| formula | space group | case | method | remark | result |
|---|---|---|---|---|---|
| (11-20) F₆RuTl surface | R-3m, no. 166 | 11.6 Å thick film | HSE06 | - | computed band gap 3.03 eV |
| (0001) Ru₃Ta surface | P6₃/mmc, no. 194 | 4.3 Å thick film | v2-sregTM | - | work function 4.70 eV |
| (001) MgSe₃Y₂ surface | I4/mmm, no. 139 | 8.6 Å thick film | mBEEF | doubtful: it includes the strain energy of another functional's geometry | surface energy 0.79 J/m2 |
| B₂CaInO₆ | R-3, no. 148 | substitutional Ga on the In site, substitution level 1/4 | r2SCAN | - | substitution energy -0.09 eV |
| ordered GeSb₂Se₀.₅Te₃.₅ | Pm, no. 6 | substitutional Bi on the Sb site (site 3 of 4), substitution level 1/8 | HSE06 | - | computed widest gap near the Fermi level 0.251 eV; computed gap between filled and empty levels 0.251 eV |
| (0001) Al₄Ir₃ surface | R-3m, no. 166 | 6.7 Å thick film | PBEsol | - | density of states within about 0.2 eV of the Fermi level 0.411 states/eV per atom |
| Ta3Bi2S6 | P63/mcm | - | HSE12 | - | density of states within about 0.4 eV of the Fermi level 0.280 states/eV per atom |
| Se₄SnTi | P2/c, no. 13 | substitutional Te on the Se site (next to 2 Sn and 1 Ti), with 6.25% tellurium | M08-HX | - | computed widest gap near the Fermi level 2.714 eV; computed gap between filled and empty levels 2.714 eV |
| TlSe-type KInS2 | I4/mcm | - | HSE06 | - | formation energy -1.04 eV/atom |
| CoGa₃Ge₂La₃ | P-62m, no. 189 | - | r2SCAN | - | volume 22.1 Å³/atom |
| Cs₂Po₂Zn | C2/c, no. 15 | substitutional Al on the Zn site, substitution level 1/6 | PBEsol | doubtful: the moment doesn't fit the electron count, so bands are partly filled on this k-mesh | net spin moment of the cell 0.778 μB; largest spin moment on one atom 0.156 μB |
| La₄Rh | I4₁/amd, no. 141 | substitutional Sr on the La site, substitution level 1/24 | HSE06 | - | substitution energy 0.42 eV |